compound	space group	case	functional	remark	result
amorphous InGaZnO4 of low density (5.53 g/cm³)	-	O atom (neighbours Ga at 1.82 Å (which has 4 O), In at 2.07 Å (4 O), In at 2.20 Å (5 O); 2.48 Å from the defect) at interstitial H (charge -1; as H on metal; nearest metals In at 2.0 Å, In at 2.0 Å, Zn at 2.4 Å, Zn at 2.9 Å and In at 3.1 Å)	HSE06 on r2SCAN geometries	such values missed their lab check; a learned potential made the glass; usually not the lowest form at this charge	¹⁷O quadrupole coupling constant (C_Q) 6.15 MHz; asymmetry parameter η of the electric field gradient tensor 0.13
CoSi	P2<sub>1</sub>3	freestanding (111) thin film (t = 1.27 nm), 20-atomic-layer slab, asymmetrically terminated, top ending in Co and truncated 0.71 Å above the next Si layer	PBEsol on rescaled r2SCAN geometries	this method missed its lab check on elements' work functions	(Φ<sub>top</sub> + Φ<sub>bottom</sub>)/2 4.91 eV
a-In-Zn-O (cation ratio In:Zn = 5:1)	-	60 In atoms, quenched structure 1, no defects	HSE06 on r2SCAN geometries	such values missed their lab check, which had only other elements; a learned potential made the glass	average magnitude of the ¹¹⁵In quadrupole coupling constant C_Q over all In atoms 222 MHz; site-averaged magnitude of the ¹¹⁵In NMR quadrupolar coupling C_Q (3 sites with 4 O in the first coordination shell) 224 MHz; site-averaged magnitude of the ¹¹⁵In NMR quadrupolar coupling C_Q (19 sites with 5 O in the first coordination shell) 240 MHz; site-averaged magnitude of the ¹¹⁵In NMR quadrupolar coupling C_Q (38 sites with 6 O in the first coordination shell) 212 MHz
sublimation Ti2(OiPr)6Cl2(s) → Ti2(OiPr)6Cl2(g)	-	P43212 molecular crystal, primitive cell of 4 formula units	rev-vdW-DF2	this method missed its lab check on differences between like compounds	zero-point energy contribution to the sublimation enthalpy -1.8 kJ mol⁻¹
interstitial H near the interface of amorphous HfO2 on amorphous In3GaZn2O8	-	6.2 Å into the amorphous HfO2 from interface 2, bonded to 1 O at charge +1, bonded to 3 Hf at charge -1	r²SCAN	one site in one model; shallow levels aren't counted	equilibrium charge state over the entire bandgap of amorphous In<sub>3</sub>GaZn<sub>2</sub>O<sub>8</sub> 1 e
single water molecule incorporated molecularly or as two hydroxyl groups in amorphous indium gallium zinc oxide (In:Ga:Zn = 2:3:1)	-	at a site beside a void where it rests at charge 0 as two hydroxyls, with O bonded to Ga at 1.85 Å, Ga at 2.09 Å, and O bonded to Ga at 1.91 Å, Zn at 2.09 Å	DD-PBE0	a learned potential made the glass; not checked against measurements, and a related check on crystals missed; one site in one model	dissociation energy ΔE<sub>diss</sub> (intact molecule → two hydroxyls) -0.60 eV
interstitial H in amorphous Ga-Zn oxide (Ga:Zn = 2:1)	-	168-atom sample no. 6	r2SCAN + transition-state theory	a learned potential made the glass; the activation energy is too high, to judge by measurements	log₁₀(D / cm² s⁻¹) in charge state +1 at 100 °C -18.4; log₁₀(D / cm² s⁻¹) in charge state +1 at 200 °C -14.8; log₁₀(D / cm² s⁻¹) in charge state +1 at 300 °C -12.4; log₁₀(D / cm² s⁻¹) in charge state +1 at 400 °C -10.7
unsupported (11-20) nanosheet of 3 cation layers taken from the wurtzite polymorph of AlN (P6_3mc)	-	bare surfaces	HSE06 on r2SCAN+rVV10 geometries	not checked against measurements	surface energy σ (mean of both faces) 2.5 J m-2; relative energy (bulk P63mc wurtzite taken as zero) 1408.7 meV per cation; unsigned vacuum potential jump ΔV<sub>vac</sub> between opposite faces 0.00 eV
decomposition of chemisorbed or physisorbed CHCCHCC to surface-bound CCCHCC and H on Al/Co-terminated CoAl(110)	-	-	optB88-vdW//rev-vdW-DF2	not checked against measurements	reaction energy E<sub>rxn</sub>, non-interacting separate adsorbates 0.27 eV
Si-doped wurtzite AlN with Si on 6.25% of cation sites and charge-compensating vacancies on 2.08% of cation sites	-	(0001) film, equibiaxial strain 0%, one SQS realization, cell contents Al<sub>44</sub>Si<sub>3</sub>N<sub>48</sub>	r2SCAN+rVV10	not checked against measurements	a lattice parameter 3.095 angstrom; cell parameter c 4.966 angstrom
a-In–Ga–Zn–O with cation ratio In:Ga:Zn = 2:2:1	-	O atom (bonded to 1 In and 2 Ga; 2.93 Å from the defect) at interstitial H (charge -1; as H on metal; nearest metals Ga at 1.6 Å, In at 2.7 Å, Zn at 2.8 Å, In at 3.1 Å and Ga at 3.5 Å)	r²SCAN	not checked against measurements; a learned potential made the glass; usually not the lowest form at this charge; includes a lasting rearrangement of the glass; without the cell's charged background, about 0.2 eV higher per unit of positive charge; with the core hole its sign may differ	ΔE<sub>B</sub>(O 1s, initial state) with respect to the pristine-film O average 0.09 eV; initial-state O 1s core-level binding energy shift relative to the same atom in the defect-free structure -0.12 eV
Si	-	point defect Cl<sub>Si</sub>, charge +2, spin 1/2, about C2v symmetry, nucleus: Si with 4 Si at 2.35 to 2.36 Å, 5.68 Å from the atom with the most spin, mean of 4 alike	PBEsol on HSE06 geometries	another electronic state than HSE06's	spin density integrated over the atom's Voronoi cell 0.006 electrons
aqueous-phase silicon–nitrogen bond scission by HF with H<sub>3</sub>O⁺ participation in silicon oxynitride modeled as the Si(NHSiH<sub>3</sub>)(OSiH<sub>3</sub>)(OH)-NHSiH<sub>3</sub> cluster	-	microsolvated by 3 additional H2O, c(preassociated etchant) = 1 mol/L, associative path	ωB97M-V/C-PCM//B3LYP-D4	this method missed its lab check; no saddle was found, so a constrained structure stands in for it	ΔG‡ for Si-N bond cleavage via TS3 measured from the separated reactants at 25 °C -20.4 kJ mol⁻¹
ligand dissociation step AlH<sub>2</sub>(acac)(ad) → AlH<sub>2</sub>(ad) + acac(ad) on the Al/Sc-terminated (111) face of Al<sub>3</sub>Sc	-	acac: acetylacetonate	RPBE//rev-vdW-DF2	this method puts whole depositions too far uphill	reaction energy E<sub>rxn</sub>, non-interacting separate adsorbates -0.49 eV
isolated neutral Fe–Ba atom pair	-	best candidate found for the electronic ground state	scalar-relativistic r2SCAN	-	E(next) − E(lowest) for the electron configurations found at R = 1.6 Å 0.06 eV; E(next) − E(lowest) for the electron configurations found at R = 1.8 Å 0.24 eV; E(next) − E(lowest) for the electron configurations found at R = 2.2 Å 0.13 eV
bixbyite In<sub>2</sub>O<sub>3</sub>	-	point defect Al<sub>In</sub>, In site with S<sub>6</sub> symmetry, charge state +2, free-carrier scattering neglected, defect concentration 1 × 10²⁰ cm⁻³	r2SCAN + T-matrix and Boltzmann transport	this method missed its lab check on dopants that give free carriers; the defect's scattering is probably a little low	suppression of the phonon thermal conductivity at room temperature 27 %; additional thermal resistivity at room temperature 28 m K/kW